DFT results

We ran r²SCAN on ThRhAsO [P4/nmm] and found that its density is 10.47 g/cm³, its energy above competing phases is 37 meV/atom, its cohesive energy is 6.45 eV/atom and its states at Fermi level is 0.44 per eV per atom.